Calculations on the a-ZrO2/largely disordered RuY interface, with 7 O/nm² at the interface with r2SCAN meta-GGA (remark: a learned potential made the glass) yield an electrode work function (WF) after interface cleavage of 3.227 eV.

With r²SCAN+rVV10, we obtain for PtAl(100) on CaO(100) (remark: this method failed a lab check: work of separation) an ideal work of separation of 1.61 J/m2.

With r²SCAN+rVV10, we obtain for ThRh3(111) on Mg2Ge(111) a closest atomic contact across the interface of 2.50 angstrom and an interface dipole potential of 1.08 eV.

Calculations on largely disordered Ni3Ba on amorphous ZrO2 with 4.5 O/nm² between them with r2SCAN meta-GGA (remark: a learned potential made the glass) yield an electrode work function (WF) after interface cleavage of 2.578 eV.

With r²SCAN+rVV10, we obtain for Ta(110) in contact with HfO2(−111) (baddeleyite type) a metal–substrate distance of 1.50 angstrom.

With r²SCAN+rVV10, we obtain for LaRh(010) on PtP2(100) a closest atomic contact across the interface of 2.38 angstrom and an interface dipole potential of -2.68 eV.

Calculations on the hexagonal MoTe2(0001)/PtF4(010) interface with r²SCAN+rVV10 with HSE06 band edges yield a valence-band edge of MoTe2 above that of PtF4 of 1.99 eV and a conduction-band edge of MoTe2 above that of PtF4 of -0.10 eV.

With r²SCAN+rVV10 with HSE06 band edges, we obtain for an ErSb(100)/Zr3GeO8(001) Schottky contact (remark: this method failed a lab check: a barrier's change between two metals on one substrate; 4f levels left out) a Schottky barrier to the conduction band of 1.36 eV and a Schottky barrier to the valence band of 4.35 eV.